First-principles data

At the r²SCAN+U level, CrMg₈Cu₁₅O₃₂ (C2/m, monoclinic) shows a formation energy of -1.30 eV per atom.
At the r²SCAN+rVV10 level, Zr3Bi2Te (P63/mmc) shows a density of 8.68 g/cm³, an energy above competing phases of 125 meV/atom, a cohesive energy of 4.83 eV/atom and a states at Fermi level of 0.69 per eV per atom.